{"formula": "Be-doped rock-salt ZnO (1 Be replacing Zn in 16 formula units)", "case": "SG R3m, relaxed to stress = 0, a_pc ≤ b_pc ≤ c_pc, 1 domain, 0 K, const. strain", "xc": "PBEsol", "remark": "the same calculation in r2SCAN+rVV10 missed its lab check; the gap is narrow, which makes responses unsure", "lowest principal static permittivity": 24.7, "middle principal static permittivity": 26.5, "highest principal static permittivity": 26.5}
{"formula": "adsorbate-free Ir(111)", "case": "band of the symmetric Ru-O stretch of O bonded to Ir and Ru (one mode per cell) at the reacting site after the step RuO4 → RuO3* + O*, in-plane cell area of 1.0 nm²", "xc": "r2SCAN+rVV10", "remark": "such values missed their lab check in r2SCAN+rVV10; the product may have lower forms", "harmonic wavenumber [cm-1]": 701}
{"formula": "β-Ga2O3", "sg": "C2/m", "case": "S on O's site next to Zn on Ga's site, charge 0, spin 1/2, on the Ga site with 4 O at a mean 1.84 Å and the O site with 3 Ga at a mean 1.91 Å, about Cs symmetry, nucleus: O with 3 Ga at 1.84 to 1.95 Å, 2.89 Å from the atom with the most spin, mean of 2 alike", "xc": "HSE06", "remark": "this charge is never the stable one", "principal ¹⁷O hyperfine value (smallest in size) [MHz]": -6.31, "principal ¹⁷O hyperfine value (middle in size) [MHz]": -6.73, "principal ¹⁷O hyperfine value (largest in size) [MHz]": -28.2, "core-polarization part of the isotropic ¹⁷O hyperfine coupling [MHz]": 5.75}
{"formula": "α-Al2O3", "sg": "R-3c", "case": "C on O's site next to Ca on Al's site, charge -1, spin 1, about C1 symmetry, nucleus: O with 3 Al at 1.81 to 1.98 Å and 1 Ca at 2.27 Å, 2.71 Å from the atom with the most spin", "xc": "r2SCAN on HSE06 geometries", "quadrupole coupling eQVzz/h of ¹⁷O [MHz]": 3.03, "net spin on the atom (in its Voronoi cell) [electrons]": 0.051}